Simulation summary

H-decorated V_O near the interface between the (001) face of monoclinic HfO2 and amorphous SiO2, 2.0 Å into the amorphous SiO2 from interface 1 by r2SCAN (remark: one site in one model; this method missed its lab check) -> d(Si-H), q = +1 1.462 Å, harmonic Si–H stretching wavenumber in charge state +1 2312 cm^-1, anharmonic Si–H stretch-mode frequency at charge state +1 2241 cm^-1, harmonic ν̃(Si–D) for defect charge +1 1663 cm^-1, ν_anh(Si-D), charge +1 1627 cm^-1
amorphous 2:3:1 indium-gallium-zinc oxide, In atom (with a share of the trapped electrons; neighbours O at 2.09, 2.13, 2.15 and 2.62 Å; nearest metal In at 2.88 Å; 3.48 Å from the defect) at interstitial H (charge -1; as a hydroxyl; nearest metals Ga at 2.5 Å, In at 2.6 Å, In at 2.7 Å, In at 3.0 Å and In at 3.2 Å) by r²SCAN ΔSCF (remark: not checked against measurements; a learned potential made the glass; it may ionize in a larger cell; metals trap two of the electrons, and in HSE06 such forms are almost never as stable as charge +1; without the cell's charged background, about 0.2 eV higher per unit of positive charge) -> In 3d core-level binding energy shift relative to the In average in the defect-free film -0.57 eV
copper dialuminide (CuAl2) (I4/mcm), Cu-site Nb by r2SCAN (remark: not checked against measurements) -> defect formation energy of dissolved Nb, chemical potentials fixed by bulk Nb and bulk Cu 1.87 eV
free-standing monolayer 1H-MoS2 with a 21.8°, Mo-Mo-bonded 5-7 tilt boundary and one adsorbed Ca atom by RPBE on r²SCAN+rVV10 geometries (remark: the same calculation in r2SCAN+rVV10 missed its lab check; the saddle is unconfirmed) -> saddle-point energy for passing through, measured from the free-atom limit 1.83 eV, energy of the penetration transition state referenced to the adatom on the pristine sheet 2.58 eV
silyl-transfer reaction Sn(CH3)4 + Si2H6 → Sn(SiH3)(CH3)3 + SiH3CH3 in the gas phase by r²SCAN-D4//ωB97X-D3(BJ) (remark: not checked against measurements) -> enthalpy of reaction at 298 K -37.6 kJ mol⁻¹
gas-phase reaction Pt(NH2)3F3 + NH3 → Pt(NH2)4F2 + HF by ωB97M-V//ωB97X-D3(BJ) -> Eckart transmission coefficient for the highest-energy transition state at 100 °C 1, Eckart transmission coefficient for the highest-energy transition state at 200 °C 1, Eckart transmission coefficient for the highest-energy transition state at 300 °C 1, Eckart transmission coefficient for the highest-energy transition state at 400 °C 1
ferroelectric t-KNbO3(001) (P4mm) between (001)-oriented platinum plates with no voltage across them, 16 cation planes thick, ending in NbO2 below and KO above, fcc Pt strained to fit the film, abrupt single-domain model, polarized toward the top interface, at the interface that the polarization points toward by r²SCAN+rVV10 (remark: not checked against measurements) -> distance between the film's outermost cation plane and the first electrode plane 2.58 Å, Δz_buckling (first electrode layer) 0.43 Å, electrode Bader charge (half nearest the interface) 0.21 e/nm², avg. Bader charge, outermost film O -1.09 e, largest outward offset of the film's O from its terminal cation layer 0.15 Å
H-terminated Ge(100)-(2×1) (one H per dimer atom), etch step (*Ge)2(*GeH)Ge• + CF4(g) → (*Ge)2(*GeH)GeF + CF3(g) (the dangling bond taking F from CF4), 1.28 nm² cell by transition-state theory on rev-vdW-DF2//r²SCAN+rVV10 (remark: r2SCAN+rVV10 missed its lab check on barriers; semilocal DFT tends to lower or remove radicals' barriers) -> log10 of the elementary-step rate per free surface site in s⁻¹ from the gas at p = 1 Torr and T = 25 °C -15.9, log10 of the elementary-step rate per free surface site in s⁻¹ from the gas at p = 1 Torr and T = 250 °C -7.5, log10 of the elementary-step rate per free surface site in s⁻¹ from the gas at p = 1 Torr and T = 600 °C -2.7, base-10 logarithm of the first-order rate constant in s⁻¹ for reaction of the adsorbed reactant at 25 °C -8.1, base-10 logarithm of the first-order rate constant in s⁻¹ for reaction of the adsorbed reactant at 250 °C 1.0
single N2 molecule on freestanding single-layer 1H-MoS2 with a V_MoS6 vacancy complex (one Mo and all six neighbouring S removed) by r²SCAN+rVV10 (remark: the empty opening is metastable; the gas bonds to the opening on its way, and may stay there; the molecule can also react with the sheet) -> ZPE correction (permeation TS minus free-gas reference) 0.028 eV
germanium-doped AlSb (F-43m) with a dopant concentration of 5.4×10²⁰ atoms/cm³ (3.12% of the aluminum replaced), periodic array of neutral dopants, at the undoped r2SCAN+rVV10 lattice, no spin-orbit coupling by LAK on r²SCAN geometries (remark: not checked against measurements) -> L-valley energy relative to the conduction band minimum in the undoped host 0.216 eV, energy of the zone-centre electron valley measured from the conduction-band edge, without doping 0.705 eV, shift of the Γ-point conduction band valley relative to EC after doping -0.079 eV
hydroxyl-terminated α-Al2O3(0001) (15.3 μ-OH/nm²), band of the C-H stretch of CH bonded to two C and Ru (the higher in wavenumber of 2 such; one mode per cell) at the reacting site after the step Ru(chd)(CO)3 → Ru(chd)(CO)2* + CO (chd = 1,3-cyclohexadiene), 1.4 nm² cell by rev-vdW-DF2 (remark: such values missed their lab check in r2SCAN+rVV10; the product may have lower forms) -> harmonic normal-mode frequency 3076 cm^-1
amorphous In-Ga-Zn oxide (In:Ga:Zn = 10:1:1), O atom (bonded to 3 In at 2.02 to 2.12 Å), defect-free, quenched sample 7 by r2SCAN (remark: such values missed their lab check; a learned potential made the glass) -> nuclear quadrupole coupling constant C_Q of ¹⁷O 5.20 MHz, electric-field-gradient (EFG) asymmetry η 0.64
amorphous In-Zn mixed oxide with a molar In-to-Zn ratio of 5:1, O atom (of a hydroxyl; neighbours Zn at 2.17 Å (which has 4 O), In at 2.20 Å (5 O), In at 2.34 Å (3 O); H at 1.009 Å; 1.01 Å from the defect) at interstitial H (charge -1; as a hydroxyl; nearest metals Zn at 2.2 Å, In at 2.4 Å, In at 2.5 Å, In at 2.7 Å and In at 3.1 Å) by LAK ΔSCF on r²SCAN geometries (remark: a learned potential made the glass; the structure isn't a minimum in HSE06; it may ionize in a larger cell; metals trap two of the electrons, and in HSE06 such forms are almost never as stable as charge +1; includes a lasting rearrangement of the glass; without the cell's charged background, about 0.2 eV higher per unit of positive charge) -> O 1s core-level binding energy shift relative to the O average in the defect-free film 1.34 eV
Cu (Fm-3m), in tension along [211], other stresses relaxed by r2SCAN (remark: past the first instability in r2SCAN) -> dilatation at 10% applied strain in tension 3.9 %, dilatation at 12.5% applied strain in tension 4.8 %, dilatation at 15% applied strain in tension 5.8 %, dilatation at 17.5% applied strain in tension 6.6 %, dilatation at 20% applied strain in tension 7.4 %, dilatation at 22.5% applied strain in tension 8.2 %
wurtzite ZnS with 33.3% Ca on the cation sublattice, stress-free, one quasi-random Zn32Ca16S48 cell, lowest unconstrained path found for polarization reversal in 48 formula units by r2SCAN (remark: not checked against measurements) -> ferroelectric switching barrier 32.6 meV per formula unit
amorphous 4:1:1 indium-gallium-zinc oxide, O atom (neighbours Zn at 1.95 Å (which has 4 O), Zn at 1.99 Å (5 O), Zn at 2.13 Å (4 O), In at 2.14 Å (3 O); 3.32 Å from the defect) at an O vacancy with one H 4.2 Å away (charge 0; as H on metal; the missing O was bonded to 1 In and 2 Ga; the metals nearest to the vacant site are In at 1.9 Å, Zn at 2.0 Å, In at 2.4 Å, In at 2.5 Å and Ga at 3.4 Å) by HSE06 on r²SCAN geometries (remark: not checked against measurements; a learned potential made the glass; the structure isn't a minimum in HSE06; this form is never the stable one in HSE06) -> isotropic hyperfine interaction constant of the ¹⁷O nucleus -31.9 MHz, ¹⁷O hyperfine principal value (smallest in magnitude) -20.6 MHz, principal ¹⁷O hyperfine coupling constant of intermediate magnitude -20.9 MHz, largest-magnitude ¹⁷O A-tensor principal component -54.2 MHz